Calculated properties

We ran DFT (r2SCAN) on ZnAuNb (I4mm, No. 107) and found that its interband imaginary permittivity ε″ at 0.5 eV is 23, its interband imaginary permittivity ε″ at 0.75 eV is 58, its interband imaginary permittivity ε″ at 1 eV is 48, its interband imaginary permittivity ε″ at 1.25 eV is 28, its interband imaginary permittivity ε″ at 1.5 eV is 22 and its interband imaginary permittivity ε″ at 2 eV is 18. We ran DFT (r2SCAN) on MnAu5Bi (P4/mmm) and found that its density of electronic states at ε<sub>F</sub> is 0.35 per eV per atom.